r²SCAN gives a Si dangling bond (backed by one Ge, one O and one Si) with Sb in place of the Si near the interface of HfO2/SiO2 on Si0.75Ge0.25(001) strained to Si (0.6 Å into the Si0.75Ge0.25 from interface 1, the upper (001) face of Si0.75Ge0.25 against SiO2) (remark: one site in one model; one charge is only metastable; the same calculation in HSE06 missed its lab check) a thermodynamic charge transition level ε(0/-1) referenced to the Si₀.₇₅Ge₀.₂₅ valence band maximum of 1.00 eV, a thermodynamic charge transition level ε(0/-2) referenced to the Si₀.₇₅Ge₀.₂₅ valence band maximum of 0.94 eV and a thermodynamic charge transition level ε(-1/-2) referenced to the Si₀.₇₅Ge₀.₂₅ valence band maximum of 0.89 eV. HSE gives an unsaturated bond on a Si atom bonded to three O atoms, close to the interface of SiO₂ on Si₀.₇₅Ge₀.₂₅(110) strained to match Si (4.3 Å deep in a-SiO₂, measured from interface 2) (remark: one site in one model; this method missed its lab check) a thermodynamic charge transition level ε(+1/0) referenced to the Si₀.₇₅Ge₀.₂₅ valence band maximum of 0.57 eV, a trap depth below the Si₀.₇₅Ge₀.₂₅ conduction band edge, +1/0 transition of 0.33 eV, a (+1/0) charge transition level above the VBM of amorphous SiO₂ of 4.43 eV and a trap level (+1/0) below EC of a-SiO₂ of 3.04 eV.